Calculated properties

- YScIn2N4 [R-3m, no. 166]: DFT-r2SCAN energy of formation -1.01 eV per atom
- Hf2Sn2Se5S3 [Cm, no. 8]: HSE06+D3(BJ) hole mass (harmonic mean over directions) 0.593 m_e, energy of mixing from HfSnS4 and HfSnSe4 in the P3m1 structure -3.039 meV/atom